Computed values

Ag2AlCr2S6 (space group C2/m) by HSE06 -> calculated band gap 0.3 eV
Ba2Pt4SnGe3 (space group P-4m2) by r²SCAN -> states at the Fermi level per eV per atom of its element (Ba 5d) 0.45, states at the Fermi level per eV per atom of its element (Pt 5d) 0.31, states at the Fermi level per eV per atom of its element (Sn 5s) 0.044, states at the Fermi level per eV per atom of its element (Sn 5p) 0.45, states at the Fermi level per eV per atom of its element (Ge 4s) 0.051, states at the Fermi level per eV per atom of its element (Ge 4p) 0.51
HgIn (space group R-3m) by r²SCAN -> shear modulus 6.9 GPa, Young's modulus 19.5 GPa, Poisson ratio 0.41, density 10.2 g/cm³, hydrostatic bulk modulus 32.1 GPa, universal anisotropy index 7.6
K2HgZnBr6 (space group R3) by r²SCAN+rVV10 shifted to the HSE06 gap -> onset of direct absorption at 1 per μm 3.24 eV, calculated onset above band gap 0.01 eV, onset of direct absorption at 10 per μm 3.67 eV, direct absorption at 589 nm 0.00 per μm, efficiency of an ideal solar cell 0.5 μm thick by direct absorption 2.6 %
LaCu6Ga4 (space group P-6m2) by r²SCAN -> field gradient Vzz (La) -3.94 ×10²¹ V/m², field gradient's asymmetry (La) 0.00, quadrupole coupling size (La) 19.6 MHz, highest NQR line (La) 4.21 MHz
Sc4Ni2PtZn (space group R-3m) by r²SCAN -> nearest neighbours (Sc–Ni) 2.77 Å, nearest neighbours (Sc–Pt) 2.78 Å, nearest neighbours (Sc–Zn) 2.80 Å
CaYZnIn (space group F-43m) by r²SCAN -> volume 25 Å³/atom
Sc4PTe3 (space group Cmmm) by r²SCAN -> formation energy -1.4 eV/atom
ordered PdSn0.5Si0.5 (space group P2_1/m) by r²SCAN -> volume 17 Å³/atom
Fe2CoAl (space group P4mm) by r²SCAN -> states at the Fermi level 0.69 per eV per atom
Sc2Co2Ga3 (space group C2/m) by r²SCAN -> bulk modulus 112 GPa
Sr4Pd3Sn (space group Pmm2) by r²SCAN -> volume 30 Å³/atom
MgHfAu6 (space group C2/m) by HSE06 -> calculated band gap 0.0 eV
TcH6F12 (space group R-3) by r²SCAN+rVV10 -> magnetisation 0.058 T
Ca3(BO3)P (space group P6_3/mmc) by r²SCAN -> mean electron effective mass 0.97 m_e
YMgAg2 (space group P6_3/mmc) by r²SCAN -> bulk modulus 71 GPa